DFT results

monoclinic BaMgB₂O₅ (space group C2), +1% (100) biaxial strain by HSE06+BSE → binding energy E_b of the lowest-energy direct exciton 0.915 eV, spectral position of the lowest-energy bright exciton 5.469 eV, index of refraction n at a wavelength of 589 nm accounting for electron-hole attraction 1.742